According to hybrid DFT (HSE06), B$_{2}$CS (I$\bar{4}$2d, No. 122) has a calculated smallest direct band-gap energy E$_{g}$,dir of 2.22 eV.

At the Meep, on r²SCAN with the gap of HSE06 level, Zn$_{3}$Cs$_{2}$Te$_{4}$ (Ibam, No. 72) shows a wire-grid polarisation extinction ratio for 248 nm light of 44.2 dB and a TM transmittance of the wire-grid polarizer at 248 nm of 42 %.

At the DFT (r2SCAN) level, barylite-1O (Be$_{2}$BaSi$_{2}$O$_{7}$) shows a bulk modulus K of 93 GPa.

At the HSE06+D3 level, Ti$_{3}$HfO$_{8}$ (Cm, No. 8) shows a calculated smallest direct band-gap energy E$_{g}$,dir of 4.24 eV, a crystal density of 5.29 g/cm³ and an energy relative to competing phases of 40 meV per atom.